La2O3 in the amorphous state, reaction La-O + NH3 → La-NH2 + H-O of one molecule with one La-O bond, one site picked for a low TS, d(La–O) = 2.55 Å, CN(attacked La) = 6 O, CN(leaving O) = 4 La, ∠La–O–La = 89°, 94°, 122° to the bond; r2SCAN+rVV10 (remark: barely checked against measurements; a learned potential made the glass; other bonds change too; probably about 0.2 eV too low, to judge by coupled cluster on molecules; the search is unsure in glasses with a metal; the attacked bond doesn't fully break); transition-state energy (relative to the free gas and the empty glass) -0.07 eV
amorphous TiSi2O6, reaction Ti-O + NH3 → Ti-NH2 + H-O of one molecule with one Ti-O bond, at one 1.93 Å bond picked as typical, with the attacked Ti bonded to 5 O, and the leaving O to 3 Ti at angles of 92° and 128° to the bond; PBE0-D3(BJ) on r2SCAN+rVV10 geometries (remark: barely checked against measurements; a learned potential made the glass; other bonds change too; probably about 0.2 eV too low, to judge by coupled cluster on molecules; the search is unsure in glasses with a metal); transition-state energy (relative to the free gas and the empty glass) 0.92 eV
GeSe in the amorphous state, reaction Ge-Se + HF → Ge-F + H-Se of one molecule with one Ge-Se bond, representative scissile bond of 2.4 Å, attacked Ge center 4-fold coordinated by Se, departing Se 2-fold by Ge with a bond angle of 98°; rev-vdW-DF2 on r2SCAN+rVV10 geometries (remark: barely checked against measurements; a learned potential made the glass; probably about 0.2 eV too low, to judge by coupled cluster on molecules; the highest of 2 saddles); transition-state energy (relative to the free gas and the empty glass) 1.05 eV; activation barrier (from the molecule's lowest state beside the bond) 1.17 eV
a-Si:H with 10 at.% H (H12Si108 model), reaction Si-Si + CH3OH → Si-OCH3 + H-Si of one molecule with one Si-Si bond, lowest value found among bonds of this type; r2SCAN+rVV10 (remark: barely checked against measurements; a learned potential made the glass; some cells of the glass have a lower form; probably about 0.2 eV too low, to judge by coupled cluster on molecules); transition-state energy (relative to the free gas and the empty glass) 0.52 eV
MgSiO3 in the amorphous state, reaction Mg-O + NH3 → Mg-NH2 + H-O of one molecule with one Mg-O bond, at a representative 1.96 Å Mg–O bond, with the attacked Mg coordinated by 4 O, and the leaving O by 1 Si and 3 Mg at 90°, 95° and 156° to that bond; r2SCAN on r2SCAN+rVV10 geometries (remark: barely checked against measurements; a learned potential made the glass; other bonds change too; probably about 0.2 eV too low, to judge by coupled cluster on molecules; the search is unsure in glasses with a metal; the attacked bond doesn't fully break); transition-state energy (relative to the free gas and the empty glass) 2.39 eV; activation barrier (from the molecule's lowest state beside the bond) 1.39 eV
amorphous Si3N4 slab bearing 4.3 NH2 and 4.3 NH per square nanometer of surface, etch step (*N)3SiF + HCl(g) → (*N)2SiClF + *NH (HCl breaking the Si-N back bond), Si site with initial bond lengths Si-F 1.61 Å and Si-N 1.74, 1.74, 1.75 Å, breaking the 1.74 Å bond, 1.16 nm² cell; HSE06-D3(BJ)//r2SCAN+rVV10 with a ωB97M-V cluster correction (remark: r2SCAN+rVV10 missed its lab check on barriers; a higher saddle may lie on the way; its edge-sharing tetrahedra may be unusually reactive; one patch of a glass that a learned potential made; one site of one small amorphous model; the saddle covers only a later part of the step; the surface is metastable, as it has a lower form); transition-state energy (relative to the separated reactants) 1.32 eV
organosilicate glass (SiCOH) with one methyl group to each Si (modelled as Si22C22O33H66), reaction Si-O + H2S → Si-SH + H-O of one molecule with one Si-O bond, at one 1.62 Å bond picked as typical, with the attacked Si bonded to 3 O and 1 C, and the leaving O to 2 Si at an angle of 148° to the bond; PBE0-D3(BJ) on r2SCAN+rVV10 geometries (remark: barely checked against measurements; the glass is a bond-switching model; probably about 0.2 eV too low, to judge by coupled cluster on molecules); transition-state energy (relative to the free gas and the empty glass) 1.66 eV; activation barrier (from the molecule's lowest state beside the bond) 2.11 eV
a-SiOₓ (x = 1.75, Si40O70 model), reaction Si-O + HCl → Si-Cl + H-O of one molecule with one Si-O bond, lowest value found among bonds of this type; r2SCAN+rVV10 (remark: barely checked against measurements; the glass is a bond-switching model; probably about 0.2 eV too low, to judge by coupled cluster on molecules); transition-state energy (relative to the free gas and the empty glass) 0.25 eV